DFT results

Q: What does r²SCAN on HSE06 geometries give for the (Li_{Mg}–H_{i}) defect complex in MgO (magnesium monoxide) (charge -1, spin 1/2, about C3v symmetry, nucleus: O with 1 H at 1.90 Å and 5 Mg at 1.98 to 2.14 Å, 1.9 Å from the atom with the most spin, mean of 3 alike) (remark: this charge is never the stable one; in a test radical the isotropic part was over 25% off the all-electron value)?
A: The isotropic ¹⁷O hyperfine coupling a is -114 MHz and the axial ¹⁷O hyperfine coupling b (A∥ = a + 2b) is -22.1 MHz.

Task: estimate the BEEF-vdW on rev-vdW-DF2 geometries result for an ordered monolayer of the phosphonic acid C11H25O4P (R-PO(OH)2 → RPO3H* + ½ H2, R = 11-hydroxyundecyl) on unmodified platinum (111) (4.28 molecules per square nanometre, with 2 in the computational cell) (remark: this kind of calculation missed its lab check; such changes were mostly too negative).
Answer: change in work function on coating -0.61 eV

Q: What does rev-vdW-DF2 give for the band of the antisymmetric deformation of CH3 bonded to C (8 modes per cell) at the reacting site after the step SiH3(NiPr2) → SiH3* + NiPr2* on Ru(0001) (clean) (1.0 nm² per periodic cell) (remark: not checked against measurements; the product may have lower forms)?
A: The infrared intensity (per cell, field normal to the surface) is 11 km/mol.

Q: What does r²SCAN give for heavily Cd-doped InAlP2 (P-4m2) with 3.12% substitution on the In sublattice (3.4×10²⁰ cm⁻³) (ordered-alloy model, periodic arrangement of neutral dopant atoms, cell size and shape as in the undoped r2SCAN bulk) (remark: not checked against measurements)?
A: The mean linear lattice strain if the cell were freed is -0.009 %, the lattice strain along c if the cell were freed is 0.192 %, the lattice strain perpendicular to c if the cell were freed is -0.110 %, the linear lattice strain per dopant density is -0.27 Å³ and the calculated change in the band gap from the dopants' lattice strain alone is -0.011 eV.

Q: What does transition-state theory on rev-vdW-DF2//r²SCAN+rVV10 give for the ligand transfer O* + CF4 → O-CF3* + F*, which hands F to a top In atom (originally bonded to 5 O) on pristine bixbyite In2O3(111) surface (1.78 nm² slab cell) (remark: not checked against measurements; the ligand ends on another atom)?
A: The log10 of the rate of crossing the barrier in s⁻¹ (from the gas at 1 Torr, per free site, 150 °C) is -23.1, the log10 of the rate of crossing the barrier in s⁻¹ (from the gas at 1 Torr, per free site, 250 °C) is -18.2, the log10 of the rate of crossing the barrier in s⁻¹ (from the gas at 1 Torr, per free site, 350 °C) is -14.9, the log10 of the rate constant of crossing the barrier in s⁻¹ (from the adsorbed state, 150 °C) is -15.3, the log10 of the rate constant of crossing the barrier in s⁻¹ (from the adsorbed state, 250 °C) is -10.1 and the log10 of the rate constant of crossing the barrier in s⁻¹ (from the adsorbed state, 350 °C) is -6.6.

Q: What does HSE06-D3(BJ)//r²SCAN+rVV10 give for the reaction N-SiHCl2* + N → N-SiCl2* + NH (hydrogen abstraction by a radical; following N-H* + SiHCl3 → N-SiHCl2* + HCl; the grafted Si is bonded to one NH of the surface) on β-Si3N4(0001) with 6.0 NH2 and 6.0 NH per nm² (1.50 nm² cell) (remark: not checked against measurements)?
A: The reaction energy (from the separated reactants to the separated products) is 0.25 eV, the reaction energy (from the separated reactants to the adsorbed products, before desorption) is 0.07 eV and the desorption energy of the gaseous product is 0.17 eV.

Task: estimate the r²SCAN+rVV10 result for SiF4 on GaN(0001) terminated by a 3:1 mix of OH and H2O on the top Ga atoms (undissociated, 0.95 molecules/nm²) (remark: the slab has an unscreened polarization field; the surface is metastable, as it has a lower form; a bond of the surface opens).
Answer: deformation energy of the surface 2.68 eV, deformation energy of the adsorbate 3.87 eV, interaction energy of the deformed adsorbate and surface -7.61 eV, nonlocal dispersion term of the adsorption energy -0.28 eV, zero-point energy change on adsorption 0.02 eV and highest harmonic wavenumber of the adsorbate 1070 cm-1

Q: What does HSE06 ΔSCF on r²SCAN+rVV10 geometries give for a surface Ga atom (bonded to 3 O, and to C of the adsorbate; 0.1 Å above the adsorbate-free surface's top heavy atom) beside reacted ZnEt2 (split into C2H5Zn (on Ga and O) and C2H5 (on Ga)) on bare β-Ga2O3 (010) surface (adsorbed at an areal density of 0.73/nm²) (remark: its lab check passed, but had no case like this; the surface is metastable, as it has a lower form; its calibration, in a metal, may not carry over; other products may be lower)?
A: The core-level Ga 2p3/2 binding energy (from the vacuum level of the adsorbate-free surface, calibrated to one measured line) is 1122.70 eV.

Q: What does PBEsol ΔSCF on r²SCAN+rVV10 geometries give for a C atom (in C7H6O; bonded to H, O and C, and to C of the surface) of reacted benzaldehyde (turned into C8H9O (with CH3 from the slab, on Si)) on amorphous SiO2 terminated with 2.1 OSiMe3 and 2.1 OH per nm² (adsorbed at an areal density of 0.69/nm²) (remark: not checked against measurements; one small patch, and a learned potential made the glass; the surface is metastable, as it has a lower form; other products may be lower)?
A: The core-level C 1s binding-energy shift (relative to C bonded to H, O and C in gaseous benzaldehyde) is -1.54 eV.

Q: What does RPBE on r²SCAN geometries give for Ge migration by the vacancy mechanism in IrO2 (space group P42/mnm) (on Ir's site, paired with a vacancy of Ir, rich limits set by the pure elements or spontaneous vacancies, ignoring other compounds) (remark: the same calculation in r2SCAN missed its lab check; diffusion in real samples may be far faster)?
A: The activation energy of diffusion with equilibrium vacancies (Ir-rich) is 6.30 eV and the activation energy of diffusion with equilibrium vacancies (O-rich) is 4.47 eV.

Task: estimate the r²SCAN result for the (La_{Hf}–Cu_{i}) defect complex in monoclinic hafnium(IV) oxide (space group P2_1/c) (spin-polarized, total moment 0 μB at charge state 0 and 1 μB at charge state -1, not the lowest-energy structure but a metastable one at charge state 0) (remark: one charge is never the lowest (negative U); the host also self-traps holes; such energies were too low in their lab check).
Answer: vertical emission energy if radiative (hole capture at charge -1) 3.12 eV

Q: What does DD-RSH-CAM give for Cr_{W} in 2H-tungsten(IV) selenide (remark: this method missed its lab check on levels)?
A: The zero phonon line (hole capture at charge -1) is 0.87 eV, the relaxation energy (hole capture at charge -1) is 0.09 eV, the mean phonon energy (hole capture at charge -1) is 19 meV, the lower bound on the Huang Rhys factor (hole capture at charge -1) is 4.9, the classical barrier to nonradiative capture (hole capture at charge -1) is 1.68 eV and the emission peak if radiative (hole capture at charge -1) is 0.78 eV.